HSE06 hybrid DFT predicts that CsSrBi (#129) (at 2 GPa) (remark: doubtful) has a m<sub>h</sub>* (harmonic average over directions) of 0.897 m_0.
r2SCAN meta-GGA gives HgGe<sub>2</sub>SnS<sub>4</sub> (#65) a calculated band gap of 0.00 eV.
TM gives Cs<sub>6</sub>AgAuS<sub>2</sub> (#187) a V/N of 49.5 Å³/atom.
r2SCAN meta-GGA predicts that LaCoZn (P-62m) (on the lattice of LaIrZn) has an avg. NN distance r<sub>NN</sub> of 2.799 Å and a mean first-shell distance at the Co site of 2.874 Å.
DFT-LDA gives A15 V<sub>3</sub>Al a N(E) within ~0.2 eV of E<sub>F</sub> of 1.928 states/eV per atom.
r2SCAN meta-GGA predicts that Pt5Au (P-62m) has a N(E) within ~0.2 eV of E<sub>F</sub> of 1.643 states/eV per atom.
DFT (PBEsol) gives Li<sub>3</sub>Zn (#225) a calculated band gap of 0.00 eV.
r2SCAN meta-GGA predicts that Tl<sub>2</sub>MgFCl<sub>3</sub> (#71) has a V/N of 24.2 Å³/atom.
mBEEF gives TiCo<sub>4</sub>Ir<sub>3</sub> (#139) (at 9 GPa) (remark: doubtful: it relaxed to a cell whose proportions differ from the given one's by over 8%) a net spin moment of 1.07 μB/atom.
mBJ gives CdMnSe<sub>2</sub> (#8) (remark: doubtful) a m<sub>h</sub>* (harmonic average over directions) of 0.648 m_0.
MACE-MPA-0 (machine-learned potential) gives Sr<sub>2</sub>CuO<sub>2</sub>ClBr (#107) a heat of formation of -2.15 eV/atom.
PET-OMat-S (machine-learned potential) gives RuAgF6 (R-3) (+2.4% uniaxial strain along [0001]) a V/N of 16.3 Å³/atom.
MACE-MPA-0 (machine-learned potential) gives ScVCu<sub>4</sub>Ga<sub>2</sub> (#123) (remark: not the ground state) a c<sub>44</sub> of 69.21 GPa, a Poisson's ratio (Hill) of 0.348, a polycrystalline longitudinal elastic wave velocity v<sub>l</sub> of 4.577 km s⁻¹, a polycrystalline shear wave velocity of 2.207 km s⁻¹ and a Debye characteristic temperature from elastic data of 305.6 K.
DFT (PBEsol) predicts that Mn<sub>8</sub>Sn (#139) (-1% uniaxial strain along [001]) has a N(E) within ~0.2 eV of E<sub>F</sub> of 1.137 states/eV per atom, an elastic strain energy of 0.726 meV atom⁻¹ and a σ<sub>uniaxial</sub> (tensile > 0) of -2.035 GPa.
TASK gives Y<sub>2</sub>GaAlN<sub>4</sub> (#12) (+0.5% uniaxial strain along [010]) a m<sub>h</sub>* (harmonic average over directions) of 0.601 m_0.
MACE-MPA-0 (machine-learned potential) predicts that Ti<sub>8</sub>Co<sub>7</sub>Ir (#139) (at 16 GPa) has a V/N of 12.5 Å³/atom.